Formula, System, Method, Remark, Result
"distorted cubic TaN(100), bare", "reaction C4H12NSi* + NH3 → C4H14N2Si + H* at a full inhibitor layer of bis(dimethylamino)dimethylsilane (bound by SiMe2(NMe2)2 → SiC4H12N* + C2H6N*; 1.3 per nm²), 1.54 nm² cell", RPBE//r2SCAN+rVV10, "r2SCAN+rVV10 missed its lab check on layers' densities and losses; from a constrained structure, not a true saddle; its electronic state is in doubt; the ideal slab's distortion is peculiar to this cell", transition-state energy (relative to the separated reactants) 2.38 eV
"methylated a-SiO2 slab modeling SiOCH, bearing 2.8 Si-CH3 groups and 1.4 OH groups per nm²", "H2 adsorbed on a full inhibitor layer of butanoic acid (bound by nPrCOOH + OH* → C4H7O2* + H2O; 0.7 per nm²), 1.45 nm² cell", optB88-vdW//r2SCAN+rVV10, r2SCAN+rVV10 missed its lab check on layers' densities and losses; one patch of a glass that a learned potential made; the slab may have a lower form, molecular adsorption energy (negative if bound) -0.16 eV
Cu(111) (clean surface), "reaction SiH3(NSi2H6) → SiH2(NSi2H6)* + H* at a full inhibitor layer of butanethiol (bound by BuSH → C4H9S* + ½ H2; 6.1 per nm²), 1.48 nm² cell, gas at 10 Pa", transition-state theory on optB88-vdW//r2SCAN+rVV10, "not checked against measurements; a surface atom is drawn up, over an unknown barrier; from a constrained structure, not a true saddle; with estimated vibrations", Arrhenius activation energy of the reaction from the adsorbed state (250 °C) 2.78 eV; log10 of the rate constant of the reaction from the adsorbed state in s⁻¹ (250 °C) -16.8; log10 of the reaction probability per collision (250 °C) -29.3
H-terminated 4H-SiC(0001) (one H per surface Si atom), "(cyclopentadienyl)tris(dimethylamido)hafnium adsorbed, 0.98 nm² cell", r2SCAN+rVV10, not checked against measurements; on the hexagonally stacked one of this polytype's two terraces, molecular adsorption energy (negative if bound) -0.60 eV
fluorine-functionalized amorphous HfO2 at a coverage of 6.7 F/nm², "reaction Hf(MeCp)2Me(OMe) → Hf(MeCp)2(OMe)* + Me* (Hf(MeCp)2Me(OMe) = methoxo(methyl)bis(methylcyclopentadienyl)hafnium), 1.19 nm² cell, gas at 10 Pa", transition-state theory on r2SCAN+rVV10, "this method missed its lab check on sticking probabilities; a lower path may exist; crowded by its periodic images; one patch of a glass that a learned potential made; the product can fall back, so it assumes a further step that takes 1 s; the slab has a lower form", "log10 of the net rate per site in s⁻¹, ignoring competing reactions (150 °C) -5.6; log10 of the net rate per site in s⁻¹, ignoring competing reactions (250 °C) -4.5; log10 of the net rate per site in s⁻¹, ignoring competing reactions (350 °C) -5.1; log10 of the net rate per site in s⁻¹, ignoring competing reactions (450 °C) -6.6"
OH-terminated hexagonal La2O3(0001) at a coverage of 10.0 OH nm⁻², "reaction [C4H9S]* + MoO2Cl2 → Cl* + [C4H9S]MoO2Cl at a full inhibitor layer of butanethiol (bound by BuSH + OH* → C4H9S* + H2O; 5.8 per nm²), less one molecule per cell,, 1.20 nm² cell, gas at 10 Pa", transition-state theory on optB88-vdW//r2SCAN+rVV10, "not checked against measurements; from a constrained structure, not a true saddle; other bonds change too; the products lie above the transition state; the slab has a lower form; the surface has many forms, and lower ones may exist; with estimated vibrations", Arrhenius activation energy of the reaction from the adsorbed state (400 °C) 0.15 eV; log10 of the rate constant of the reaction from the adsorbed state in s⁻¹ (400 °C) 10.1; log10 of the reaction probability per collision (400 °C) -2.1
"NH2/H-terminated Si(100)-(2×1) (one of each per dimer, all NH2 on the same side of the dimer row)", "reaction Si-H* + Hf(NEtMe)4 → Si-Hf(NEtMe)3* + HNEtMe (Hf(NEtMe)4 = tetrakis(ethylmethylamido)hafnium), 1.18 nm² cell, gas at 10 Pa", transition-state theory on r2SCAN+rVV10, this method missed its lab check on sticking probabilities; a lower path may exist; crowded by its periodic images; with estimated vibrations, log10 of the prefactor of the reaction from the adsorbed state in s⁻¹ (250 °C) 12.2; log10 of the rate constant of the reaction from the adsorbed state in s⁻¹ (250 °C) 2.3
W(110) (clean surface), "reaction SiH2(NEt2)2 → SiH(NEt2)2* + H* (SiH2(NEt2)2 = bis(diethylamino)silane) at a full inhibitor layer of butanethiol (bound by BuSH → C4H9S* + ½ H2; 6.1 per nm²), less one molecule per cell,, 1.48 nm² cell, gas at 10 Pa", transition-state theory on r2SCAN+rVV10, "not checked against measurements; from a constrained structure, not a true saddle; the inhibitors move aside, over an unknown barrier; the reference layer relaxed to a lower form; the top may be a constrained point on the way into the layer; with estimated vibrations", Arrhenius activation energy of the reaction from the adsorbed state (250 °C) 3.13 eV; log10 of the prefactor of the reaction from the adsorbed state in s⁻¹ (250 °C) 11.9; log10 of the rate constant of the reaction from the adsorbed state in s⁻¹ (250 °C) -18.3; log10 of the reaction probability per collision (250 °C) -32.4
Ru(0001) (clean surface), "inhibitor layer of octylphosphonic acid (bound by OctPO3H2 → PC8H18O3* + ½ H2), 1.57 nm² cell", optB88-vdW//r2SCAN+rVV10, r2SCAN+rVV10 missed its lab check on layers' densities and losses, reaction energy per added molecule (from 0 to 0.6 per nm²) -2.45 eV
wurtzite CoO(0001) with 5.7 bridging OH per nm² (a model of native cobalt oxide), "MoO2Cl2 adsorbed on a full inhibitor layer of 3-hexyne (bound by hexyne + H* → C6H11*; 2.8 per nm²), less one molecule per cell,, 1.40 nm² cell", transition-state theory on HSE06-D3(BJ)//r2SCAN+rVV10, not checked against measurements; with estimated vibrations, Arrhenius activation energy of molecular desorption (400 °C) 1.98 eV; log10 of the rate constant of molecular desorption in s⁻¹ (250 °C) -1.4; log10 of the rate constant of molecular desorption in s⁻¹ (400 °C) 2.9; log10 of the rate constant of molecular desorption in s⁻¹ (550 °C) 5.6
bare TiN(100) slab, "reaction [C6H6N]* + NiCp2 → C5H5* + [C6H6N]Ni(C5H5) (NiCp2 = bis(cyclopentadienyl)nickel) at a full inhibitor layer of aniline (bound by aniline → C6H6N* + ½ H2; 4.5 per nm²), 1.78 nm² cell, gas at 10 Pa", transition-state theory on r2SCAN+rVV10, "not checked against measurements; a structure isn't fully relaxed; from a constrained structure, not a true saddle; its electronic state is in doubt; the final products' energy is unknown; with estimated vibrations", "log10 of the net rate per site in s⁻¹, ignoring competing reactions (150 °C) -46.2; log10 of the net rate per site in s⁻¹, ignoring competing reactions (250 °C) -37.4; log10 of the net rate per site in s⁻¹, ignoring competing reactions (350 °C) -31.3"
"amorphous Si3N4 with 4.3 NH2 and 4.3 NH per nm², carrying the product of Ru(PhEt)(Et-chd) → Ru(PhEt)* + Et-chd", "reaction Ru(PhEt)* + H2 → RuH(PhEt·H)*, 1.16 nm² cell", rev-vdW-DF2//r2SCAN+rVV10, not checked against measurements; its edge-sharing tetrahedra may be unusually reactive; one patch of a glass that a learned potential made; the path runs on past a lower product; the precursor's own reaction is doubtful; the reference surface relaxed to a lower form; the slab has a lower form; the surface rearranged as it relaxed, reaction energy (from the separated reactants to the adsorbed products) -0.95 eV